We ran DFT (r2SCAN) on monoclinic Ca5CrN5 [C2/m, monoclinic] and found that its E_f is -1.08 eV per atom.
We ran DFT (r2SCAN) on triclinic Mn3Se4 [P-1, triclinic] and found that its E_f is -0.80 eV per atom.